Simulation summary

With PBEsol, we obtain for Be2 Cd5 Se2 Te5 [R3m] an atomic volume of 29.0 Å³ per atom.
With vdW-DF-cx, we obtain for 3R-Nb$_2$CS$_2$ a near-Fermi-level density of states (DOS, window half-width ≈ 0.2 eV) of 0.324 states/eV per atom.
With PBEsol, we obtain for Ge1 O6 Si2 [C222] (+1.6% biaxial (001) strain at constant perpendicular cell length) a theoretical minimum direct band gap of 4.297 eV.
With HSE06+D3(BJ), we obtain for B1 Ga3 N2 Sb2 [Pm] an E$_f$ of -0.12 eV atom⁻¹.